* Ta-on-W substitutional defect in unsupported monolayer 2H-WS2 subjected to 2% equibiaxial compression: HSE06 most stable charge with Fermi level in mid gap -1 e, highest stable charge 0.00 e, lowest stable charge -1 e
* S on Se's site beside a vacancy of Se in the same plane in free-standing monolayer 2H-WSe2: dielectric-dependent range-separated hybrid r2SCAN most stable charge with Fermi level in mid gap 0.00 e, highest stable charge 0.00 e, lowest stable charge -1 e